We ran DFT (r2SCAN) on Cl₄PbSr (space group R3̄m, #166) (superlattice, 2/2 stacking) and found that its ΔEf is -2.10 eV/atom.
We ran PET-OMAD-S (machine-learned potential) on C₂NbSi (space group R3m, #160) and found that its ΔEf is 0.11 eV/atom.
We ran hybrid DFT (HSE06) on Al₂Be₂N₃P₃Si₂ (space group P1, #1) (remark: doubtful: it includes the strain energy of another functional's geometry) and found that its ΔEf is -0.65 eV/atom.
When C₂CaO₆Sr (space group R3̄, #148) is calculated with DFT-PBEsol, the ΔEf is -2.35 eV/atom.